With AM05, we obtain for tetragonal Ba2ScTaO6 in P4/mmm an elastic constant C13 of 81.39 GPa, an elastic constant C33 of 273.9 GPa, an elastic constant C44 of 94.91 GPa, a Poisson's ratio (Hill average) of 0.231, a longitudinal speed of sound in a polycrystal of 6.464 km/s and a transverse speed of sound in a polycrystal of 3.823 km/s.

With PBE+D3(BJ), we obtain for hexagonal ordered In0.5Ga0.5S in P-6m2 an elastic constant C13 of 12.95 GPa, an elastic constant C33 of 37.44 GPa and an elastic constant C44 of 10.66 GPa.

When Sn (beta (white tin), I41/amd) is measured, the Poisson's ratio is 0.33. Calculations on bct Sn in I4/mmm with DFT (PBE) yield an elastic constant C13 of 43.60 GPa, an elastic constant C33 of 74.43 GPa, an elastic constant C44 of 10.08 GPa and a Poisson's ratio (Hill average) of 0.386.

Calculations on tetragonal NbSF2 in P4/mmm with DFT (PBEsol) yield an elastic constant C13 of 22.98 GPa, an elastic constant C33 of 350.6 GPa, an elastic constant C44 of 27.37 GPa, a Poisson's ratio (Hill average) of 0.316, a longitudinal speed of sound in a polycrystal of 6.971 km/s and a transverse speed of sound in a polycrystal of 3.613 km/s.